DFT results

r2SCAN+rVV10 predicts that P21/c monoclinic ZrO2 doped with Ge on 6.25% of cation sites, dopants filling adjacent cation planes in turn, planes normal to b of the polar phase (no external stress, supercell composition Zr30Ge2O64) has a mean Born effective charge of Ge of 4.37 e, a mean Born effective charge of Zr of 5.28 e and a mean Born effective charge of O of -2.61 e.